First-principles data

WC run on ScGa₂AlN₄ (Amm2), [100] axis strained by +1.5%, remaining dimensions unchanged finished: E(ε) − E(0) = 2.520 meV per atom, uniaxial tensile stress (negative in compression) = 4.538 GPa
r²SCAN+D3(BJ) run on SiGeCl₄ (Pmn2₁), (100) in-plane biaxial strain of +2% finished: E(ε) − E(0) = 1.103 meV per atom, average in-plane stress (tensile positive) = 0.290 GPa
r²SCAN+D3(BJ) run on Hf₅S₃Se₅Te₂ (P3m1), (0001) in-plane biaxial strain of +4.5% finished: E(ε) − E(0) = 40.08 meV per atom, average in-plane stress (tensile positive) = 5.291 GPa
PBEsol run on Al₃NP₂ (P3m1), (0001) biaxial strain, ε∥ = -3%, ε⊥ = 0 finished: E(ε) − E(0) = 23.22 meV per atom, average in-plane stress (tensile positive) = -7.766 GPa
rVV10 run on BiRhI₆ (C2), ε_[100] = -1.5%, uniaxial finished: E(ε) − E(0) = 0.609 meV per atom, uniaxial tensile stress (negative in compression) = -0.339 GPa
optB88-vdW run on Ga₂O₃ (R3m), (0001) biaxial strain, ε∥ = -1.5%, ε⊥ = 0 finished: E(ε) − E(0) = 7.372 meV per atom, average in-plane stress (tensile positive) = -7.512 GPa
Stillinger-Weber (force field) run on zinc-blende GaN (F4̄3m), [111] axis strained by +2.25%, remaining dimensions unchanged finished: E(ε) − E(0) = 6.637 meV per atom, uniaxial tensile stress (negative in compression) = 8.176 GPa
r2SCAN run on B8 BaO, ε_[11̄00] = -2.4%, uniaxial finished: E(ε) − E(0) = 2.775 meV per atom, uniaxial tensile stress (negative in compression) = -1.768 GPa
PBEsol run on HfAuAl (F4̄3m), (001) in-plane biaxial strain of +1% finished: E(ε) − E(0) = 2.303 meV per atom, average in-plane stress (tensile positive) = 1.959 GPa
PBEsol run on Zn2TeSe (Cm), +1.6% biaxial strain in the (001) plane finished: E(ε) − E(0) = 1.580 meV per atom, average in-plane stress (tensile positive) = 0.526 GPa
PBEsol run on RbLiZnF₆ (P312), ε_[0001] = -0.75%, uniaxial finished: E(ε) − E(0) = 0.085 meV per atom, uniaxial tensile stress (negative in compression) = -0.203 GPa
PBEsol run on GaAl₂N₃ (I4̄m2), ε_[001] = -1.5%, uniaxial finished: E(ε) − E(0) = 1.247 meV per atom, uniaxial tensile stress (negative in compression) = -2.377 GPa